At the r2SCAN+rVV10 level, a free-standing HfO2 slab (parent phase: antipolar orthorhombic Pbca, orientation: (201), cation layers: 12) (indexed on a 10.0 × 5.2 × 5.0 Å cell, bare) (remark: not checked against measurements) shows a mean bond length of O bound to 2 cations (at the surface) of 2.05 Å, a mean Bader charge of O bound to 2 cations (at the surface) of -1.32 e, a mean bond length of O bound to 3 cations (at the surface) of 2.12 Å and a mean Bader charge of O bound to 3 cations (at the surface) of -1.31 e.
According to r2SCAN+rVV10, a free-standing (001) film of 3 cation layers cut from polar orthorhombic (Pca21) Hf0.5Zr0.5O2 (polar axis c, Hf and Zr in alternate planes, with 1 × (OH⁻ added on the positive face and H⁺ added on the negative face) per 26 Å² cell) (remark: not checked against measurements) has a mean bond length of O bound to 2 cations (at the polarization's negative face) of 2.00 Å, a mean Bader charge of O bound to 2 cations (at the polarization's negative face) of -1.24 e, a mean bond length of O bound to 3 cations (at the polarization's negative face) of 2.16 Å, a mean Bader charge of O bound to 3 cations (at the polarization's negative face) of -1.34 e, a mean bond length of O bound to 4 cations (at the polarization's negative face) of 2.16 Å and a mean Bader charge of O bound to 4 cations (at the polarization's negative face) of -1.32 e.
At the r2SCAN+rVV10 level, a substrate-free ZrO2 film 8 cation layers thick, cut parallel to the (011) plane of the monoclinic P21/c crystal (at -1.5% biaxial strain, bare) (remark: not checked against measurements) shows a mean bond length of O bound to 2 cations (at the surface) of 2.00 Å, a mean Bader charge of O bound to 2 cations (at the surface) of -1.25 e, a mean bond length of O bound to 3 cations (at the surface) of 2.13 Å and a mean Bader charge of O bound to 3 cations (at the surface) of -1.33 e.